Calculated properties

Au4Pb4Bi3Sb (P-43m) by r²SCAN -> highest zone-centre vibration of the computed cell 107.2 cm⁻¹, energy of mixing from AuPbSb and AuPbBi in the F-43m structure -0.083 meV/atom
AuIr$_3$ (R-3m, No. 166), +1% biaxial strain in the (0001) plane by PBEsol -> volume 15 Å³ per atom